Computed values

compound  symmetry  method  vt (polycrystal) [km/s]  elastic Debye temperature θD [K]
triclinic ordered Ir2Te2.25S0.75  P1  PET-OMAD-S+D3(BJ) (machine-learned potential)  2.383  291.8
Sb4In2Se7SCl2  P1  PET-OMAD-S (machine-learned potential)  1.944  222.7